Calculated properties

Calculations on phenylphosphonic acid adsorbed on amorphous HfO<sub>2</sub> with 6.7 OH/nm² (1.19 nm² of surface per supercell) with r²SCAN+rVV10 (remark: one patch of a glass that a learned potential made) yield a shortest distance from the molecule's O to the surface's Hf of 2.17 Å, a shortest distance from the molecule's H to the surface's O of 1.48 Å, a largest O-H bond stretch on adsorption of 8 % and a net QTAIM (Bader) charge of the adsorbed species of -0.05 e.